4H-SiC(0001) passivated with one OH group per surface silicon, band of the bend of OH bonded to Si (7 modes per cell) at the reacting site before the step O-H* + Hf(NMe2)4 → O-Hf(NMe2)3* + HNMe2, computational cell 1.0 nm² in area by PBEsol (remark: not checked against measurements; an idealized termination) -> infrared intensity (per cell, field normal to the surface) 210 km/mol
V_O–NH complex near the m-HfO2(001)/a-SiO2 interface, distance to interface 1 = 0.7 Å, in m-HfO2 by r²SCAN (remark: one site in one model; a metastable level in HSE06; the same calculation in HSE06 missed its lab check) -> transition level above valence band of monoclinic HfO2 (+2/+1) 1.33 eV, transition level above valence band of monoclinic HfO2 (+1/0) 1.41 eV, transition level above valence band of monoclinic HfO2 (0/-1) 4.21 eV